Computed values

According to r2SCAN, La7Ta3W4O30 (P-1) has a cohesive energy with spin-orbit coupling of 6.99 eV/atom. At the r2SCAN level, GeRu2Sc (No. 123) shows a mean Bader basin volume (Sc) of 9.1 Å³, a mean Bader basin volume (Ru) of 17.5 Å³ and a mean Bader basin volume (Ge) of 14.2 Å³. At the r2SCAN+rVV10 level, AsSe3Te (No. 11) shows a states at the Fermi level of 0.20 per eV per atom. At the r2SCAN level, Zn5Ga3 (Cmmm) shows a states at the Fermi level per eV per atom of its element (Zn 3d) of 0.010, a states at the Fermi level per eV per atom of its element (Ga 4s) of 0.093 and a states at the Fermi level per eV per atom of its element (Ga 4p) of 0.32.